First-principles data

Compound & Case & Method & Remark & Result \\
\hline
gaseous RhOBr2 & name: dibromooxorhodium & ωB97M-V//ωB97X-D3(BJ) & - & Br 4p contribution to the orbital from which the electron is removed in vertical ionisation 70 %; Rh 4d contribution to the orbital from which the electron is removed in vertical ionisation 30 %; rms radius of the hole orbital for vertical ionization 2.1 Å \\
gaseous MnBr3 & name: manganese tribromide & ωB97M-V//ωB97X-D3(BJ) & spin-contaminated & Br 4p contribution to the orbital from which the electron is removed in vertical ionisation 97 %; rms radius of the hole orbital for vertical ionization 2.3 Å \\
gaseous SnCl2Br2 & name: dibromodichlorotin & ωB97M-V//ωB97X-D3(BJ) & - & Br 4p contribution to the orbital from which the electron is removed in vertical ionisation 99 %; rms radius of the hole orbital for vertical ionization 2.3 Å \\
gaseous BFBr2 & name: dibromofluoroborane & ωB97M-V//ωB97X-D3(BJ) & - & Br 4p contribution to the orbital from which the electron is removed in vertical ionisation 99 %; rms radius of the hole orbital for vertical ionization 2.1 Å \\